When Nb3Mn8Ir [No. 156] is calculated with hybrid DFT (HSE06), the DOS within ~0.4 eV of EF is 0.783 states/eV per atom.
We ran r²SCAN+SOC on the neutral C interstitial in CsAgCl3 [No. 139] (40 atoms per supercell) and found that its DOS within ~0.4 eV of EF is 0.247 states/eV per atom.